A (001)-oriented surface of BaCaGaF7 (P2/c) (3 F termination above Ba, from the bulk band edges) was studied in r²SCAN, where its electron affinity equals 0.60 eV.

A (10-11)-oriented surface of RbMgCl3 (P63/mmc) (RbCl2 (out of RbCl3) termination above RbCl, from the bulk band edges) was studied in r2SCAN+rVV10, where its electron affinity equals 1.05 eV.